Calculated properties

crystal	space group	case	functional	remark	result
Ge3F8	P21/c, monoclinic	-	r²SCAN+rVV10	-	single-axis rms displacement u_rms (Ge, 298 K) 0.117 Å; single-axis rms displacement u_rms (F, 298 K) 0.132 Å
BiInWO6	P-31c, trigonal	holes	r²SCAN + SOC	-	maximum S²σ/τ at 300 K for abs(S) ≥ 100 μV/K 2.9 ×10¹⁰ W/(m K² s); maximum S²σ/τ at 600 K for abs(S) ≥ 100 μV/K 9.3 ×10¹⁰ W/(m K² s)
HgSnS	Cmcm, orthorhombic	holes	HSE06 + SOC	-	Seebeck coefficient S at T = 600 K and doping concentration 1e+18 cm⁻³ -18 uV/K; Seebeck coefficient S at T = 600 K and doping concentration 1e+19 cm⁻³ -17 uV/K; Seebeck coefficient S at T = 600 K and doping concentration 1e+20 cm⁻³ -5 uV/K; Seebeck coefficient S at T = 600 K and doping concentration 1e+21 cm⁻³ 27 uV/K
HfZr2Pt4Sb4	I-42m, tetragonal	at 300 K	DFT-r2SCAN	-	κ_L along a 8.1 W m-1 K-1; κ_lat (b axis) 8.1 W m-1 K-1; κ_L along c 8.1 W m-1 K-1
Ca2CoTaO6	P21/m, monoclinic	-	DFT-HSE06	-	clamped-ion dielectric permittivity ε(∞) 4.96; index of refraction 2.23; refractive index anisotropy (Δn) 0.256; optical reflectivity at photon energies below E_g 0.145; optical polarizability 15.8 Å³ per formula unit
Sr3Co2O6	C2/c, monoclinic	-	r²SCAN+U	has imaginary modes	phonon ω_min (imaginary modes negative) -81 1/cm; largest phonon frequency in the Brillouin zone 625 1/cm
BaMg5Sb4	P-3m1, trigonal	-	r²SCAN+rVV10	-	mean on-site force constant Φ_ii of Ba 63 N/m; mean on-site force constant Φ_ii of Mg 61 N/m; mean on-site force constant Φ_ii of Sb 91 N/m
X1 phase Y2SiO5	-	at 300 K	DFT-r2SCAN	-	median mean free path of heat-carrying phonons 11 nm; thermal-conductivity-weighted median phonon group velocity 3.4 km/s; median τ_ph (heat carriers) 3.8 ps